α-cristobalite SiO$_{2}$(101) surface with a coverage of 4.9 Cl/nm², etch step (*O)SiCl3 + HF(g) → *OH + SiCl3F(g) (HF breaking the last Si-O back bond; once the site has reacted with 2 HCl), 1.63 nm² cell by HSE06-D3(BJ)//r²SCAN+rVV10 -> calculated gap of the thin slab with its surface states (before the step) 7.47 eV, highest occupied level of the slab (before the step, relative to vacuum) -8.94 eV, lowest unoccupied level of the slab (before the step, relative to vacuum) -1.47 eV, calculated gap of the thin slab with its surface states (at the transition state) 5.99 eV, calculated gap of the thin slab with its surface states (after the step, with any gaseous product gone) 7.68 eV, highest occupied level of the slab (after the step, with any gaseous product gone, relative to vacuum) -9.23 eV
Si(110) slab whose topmost Si atoms each carry one H, reaction Si-H* + Si2Cl6 → Si-Si(SiCl3)Cl2* + HCl (ligand exchange on a hydrogen-ended surface; SiCl3 = trichlorosilyl), 1.25 nm² cell by HSE06-D3(BJ)//r²SCAN+rVV10 (remark: its k-points omit Γ, so the gap may be too wide) -> calculated gap of the thin slab with its surface states (before the step) 2.51 eV, highest occupied level of the slab (before the step, relative to vacuum) -5.53 eV, lowest unoccupied level of the slab (before the step, relative to vacuum) -3.02 eV, calculated gap of the thin slab with its surface states (at the transition state) 2.32 eV, calculated gap of the thin slab with its surface states (after the step, with any gaseous product gone) 2.48 eV, highest occupied level of the slab (after the step, with any gaseous product gone, relative to vacuum) -6.04 eV